Calculated properties

oxygen on Be(0001) at +5% strain
functional: BEEF-vdW (VASP, free layers: 2, k points: 12, layers: 4)
O adsorption energy at 1/4 ML: -4.14 eV
O adsorption energy from 1/4 to 1/2 ML: -4.38 eV

wide sample 2 of the Si/amorphous Ti0.50Si0.50 junction with Si replaced by S at site 1 of the film (coordination shell of 2 Ti and 4 Si)
functional: r²SCAN (VASP, unrelaxed)
segregation energy from the bulk: -1.45 eV
shift of the electron barrier: -0.0107 eV

Σ3(110) twist grain boundary in Cu
functional: PET-MAD (a learned potential)
excess volume: 0.0962 Å

Σ3(112) boundary in molybdenum containing an interstitial sulfur impurity at site 1
functional: LDA (SIESTA, on a learned potential's structure, single-ζ)
specific resistance: 1.241 fΩ m²

oxygen diffusion along O–Si⁴⁺–O around site 113 in a-SiO2 with an O vacancy (Si–O–Si bond angles of 148° and 147°)
functional: PET-MAD (a learned potential)
energy change in the hop: -0.342 eV
migration barrier: 1.45 eV

As for Si in plane 4 (site 2, with 4 Si as neighbours) at a contact of amorphous Co0.50Si0.50 on Si, sample 2
functional: a tunnelling model on r²SCAN (VASP, relaxed)
log10 of the contact resistivity in Ω cm²: -9.46

wide sample 8 of an amorphous Ti0.50Si0.50 contact on Si with B at interstitial site 1 of the film (neighbours: 2 Ti, 4 Si)
functional: r2SCAN meta-GGA
volume added by the dopant: 4.91 Å³
energy left once the dopant is taken out: 0.0023 eV
volume change left once the dopant is taken out, in size: 0.0091 Å³

Sb-for-Si substitution in layer 1 of a-Ti0.50(Si,Ge)0.50/Si0.5Ge0.5 interface sample 15 (site 1, NN: 3 Ge + 1 Si)
functional: HSE06 with spin–orbit coupling
segregation energy from the bulk: -1.26 eV
shift of the electron barrier: -0.379 eV

S-doped Co Σ19(331) grain boundary (interstitial site 1)
functional: PET-OMATPES (a learned potential)
segregation energy per defect: -1.22 eV
boundary energy: -0.0675 J/m²
excess volume: 0.985 Å

chemisorbed O on 1 ML of Pd on Ir-covered Nb(110) strained by +2%
functional: PET-MAD (a learned potential)
O adsorption energy at 1/4 ML: -2.37 eV
O adsorption energy from 1/4 to 1/2 ML: -1.81 eV
O adsorption energy from 1/2 to 1 ML: -0.872 eV
upright O vibration at 1/4 ML: 358 cm⁻¹

C-doped Cu Σ19(116) grain boundary (interstitial site 1 + large-volume substitutional site) with a vacancy at the small-volume site
functional: PET-MAD (a learned potential)
segregation energy per defect: -1.15 eV
boundary energy: -0.141 J/m²
excess volume: 0.524 Å

Σ5(210) grain boundary in Cu with S in hole 1 and its roomy atom taken out and its tight atom taken out, in a 2-fold cell
functional: PET-MAD (a learned potential)
segregation energy per defect: -0.582 eV
excess volume: 1.09 Å

O2 on strained Pb(111) (ε = -3%) with 3/4 ML O*
functional: BEEF-vdW (Quantum ESPRESSO)
O2 dissociation barrier: 0.00 eV
O2 dissociative adsorption energy: -2.96 eV
work function before O2 arrives: 4.64 eV

B for Si in plane 1 (site 2, with 3 Co and 4 Si as neighbours) at a contact of amorphous Co0.50Si0.50 on Si, sample 1
functional: a tunnelling model on HSE06 (our DFT code, unrelaxed)
log10 of the contact resistivity in Ω cm²: -9.11

O-covered Pt–Ir–Pt(111) surface under a strain of +0.5%
functional: PET-MAD (a learned potential)
O adsorption energy at 1/4 ML: -2.13 eV
O adsorption energy from 1/4 to 1/2 ML: -1.52 eV
O adsorption energy from 1/2 to 1 ML: -0.475 eV
upright O vibration at 1/4 ML: 452 cm⁻¹

Ru(10-15) GB with S_i at site 2, S_Ru at the large-volume site and C_Ru at the small-volume site
functional: PET-MAD (a learned potential)
segregation energy per defect: -0.661 eV
boundary energy: 0.714 J/m²
excess volume: 1.09 Å